Simulation summary

Formula & Space group & Case & Method & Remark & Result \\
\hline
Al4P3As & No. 156 & - & r2SCAN meta-GGA & - & direction-averaged hole mass mh (harmonic mean) 0.395 mₑ \\
Zr2VC2N & No. 139 & - & DFT-LDA & - & net magnetic moment μ 0.03 μB/atom \\
SnSi7 & No. 146 & - & PET-OMAD-S (machine-learned potential) & without LO-TO splitting & highest Γ-point phonon frequency 465 cm⁻¹ \\
ScV3B8 & No. 191 & - & PET-OMat-S (machine-learned potential) & - & lowest ω_opt(Γ) (< 0 if imaginary) 163.2 cm⁻¹ \\
MgYPd4 & No. 216 & - & HSEsol & - & lowest ω_opt(Γ) (< 0 if imaginary) -41.21 cm⁻¹ \\
Ba4Se3Te & No. 139 & +0.5% [110] uniaxial strain & r2SCAN meta-GGA & - & static k value 13.1 \\
Ba2Bi2O2S3 & C2/m & -2.25% biaxial strain in the (100) plane, other dimensions held & r2SCAN meta-GGA & - & energy difference ΔE with respect to the unstrained lattice 8.123 meV/atom; average in-plane stress (σxx + σyy)/2 (tensile > 0) -2.459 GPa \\
TiRh2In & No. 123 & - & r²SCAN+rVV10 & - & average DOS within approximately ±0.2 eV of the Fermi level 0.628 states/eV per atom; mean Fermi velocity ⟨vF⟩ 3.331 10⁵ m/s \\